Simulation summary

crystal & space group & functional & remark & result \\
\hline
CoMnTeO6 & P42nm & HSE06 hybrid DFT & - & theoretical minimum vertical gap between the valence and conduction bands 1.39 eV; theoretical electronic band gap E$_g$ with SOC included 1.12 eV \\
C$_9$H$_6$O$_3$W & #11 & HSE06 hybrid DFT & - & theoretical minimum vertical gap between the valence and conduction bands 3.63 eV; theoretical electronic band gap E$_g$ with SOC included 3.49 eV; theoretical SOC-corrected minimum direct gap 3.51 eV \\
O$_{12}$S$_3$Sn$_2$ & #2 & HSE06 hybrid DFT & - & theoretical minimum vertical gap between the valence and conduction bands 4.85 eV; theoretical electronic band gap E$_g$ with SOC included 4.67 eV; theoretical SOC-corrected minimum direct gap 4.85 eV \\
DyP$_3$Zn$_3$ & #194 & r2SCAN meta-GGA & 4f levels left out & theoretical minimum vertical gap between the valence and conduction bands 1.49 eV \\